DFT results

MgLaNi$_2$P$_2$ (No. 164), magnesium-site aluminum ($\mathrm{Al_{Mg}}$), 1 in 4 by DFT (PBEsol) => density of states within about 0.4 eV of the Fermi energy 0.410 states/eV per atom
Ta$_3$Nb$_4$CN$_6$ (No. 107) by HSE12 => density of states within about 0.4 eV of the Fermi energy 0.319 states/eV per atom
HfTaSe$_2$Te$_2$ (No. 2), neutral selenium on the tellurium site ($\mathrm{Se_{Te}}$) (next to 1 Hf and 2 Ta), 24-atom cell by HSE06+D3(BJ) => density of states within about 0.4 eV of the Fermi energy 0.359 states/eV per atom
elpasolite Rb$_2$NaTiF$_6$, fluorine-site oxygen ($\mathrm{O_{F}}$), 1 in 24 by DFT (PBEsol) => density of states within about 0.4 eV of the Fermi energy 0.353 states/eV per atom, near-E$_F$ spin polarization 91.47 %, net spin magnetic moment per cell 3 μ_B, largest single-site spin moment (m$_{max}$) 0.690 μ_B
CaLaN$_4$ (No. 5) by r2SCAN-L => density of states within about 0.4 eV of the Fermi energy 0.483 states/eV per atom
Ba$_4$Mg$_2$RhCu (No. 187) by r2SCAN+rVV10 => density of states within about 0.4 eV of the Fermi energy 0.827 states/eV per atom
Ti6CuGa2 (P-62m) by BEEF-vdW => density of states within about 0.4 eV of the Fermi energy 1.205 states/eV per atom
Zr$_4$GeP$_2$ (No. 11), neutral zirconium on the germanium site ($\mathrm{Zr_{Ge}}$), 28-atom cell by MS-PBEl => density of states within about 0.4 eV of the Fermi energy 0.556 states/eV per atom
Ti$_2$Mn$_2$Ir$_2$GaSi (No. 115), silicon-site aluminum ($\mathrm{Al_{Si}}$), 1 in 4 by r2SCAN meta-GGA => density of states within about 0.4 eV of the Fermi energy 0.417 states/eV per atom, near-E$_F$ spin polarization -52.92 %, net spin magnetic moment per cell 4.657 μ_B, largest single-site spin moment (m$_{max}$) 1.490 μ_B
Ti2NAs (P63/mmc), Pb substituting for Ti, 1 in 16 by vdW-DF-cx => density of states within about 0.4 eV of the Fermi energy 0.451 states/eV per atom
Zr4AlN3 (P63/mmc) by DFT-LDA => density of states within about 0.4 eV of the Fermi energy 0.265 states/eV per atom
Ta2V3Mo (R-3m), Zr substituting for V, 1 in 12 by r2SCAN+rVV10 (remark: doubtful: the average over energy may be far from the value at the Fermi level itself, and can even change the other way) => density of states within about 0.4 eV of the Fermi energy 0.753 states/eV per atom